Simulation summary

When Na$_{Ge}$ in diamond-cubic germanium in Fd$\bar{3}$m, No. 227 (charge -3, Na relaxed off the site, like an interstitial beside a vacancy) is calculated with HSE06 (remark: from a small supercell, whose images affect the defect strongly; rough, as an atom is too loosely held to be harmonic), the stretching force constant between Na and Ge (the nearest Ge among the neighbors of Na and of its starting site) is 2.6 eV/Å², the stretching force constant between Na and Ge (the 2nd nearest Ge among the neighbors of Na and of its starting site) is 2.9 eV/Å², the stretching force constant between Na and Ge (the 3rd to 4th nearest Ge among the neighbors of Na and of its starting site) is 2.5 eV/Å², the stretching force constant between Na and Ge (the 5th to 6th nearest Ge among the neighbors of Na and of its starting site) is 0.7 eV/Å² and the stretching force constant between Na and Ge (the 7th nearest Ge among the neighbors of Na and of its starting site) is 0.6 eV/Å².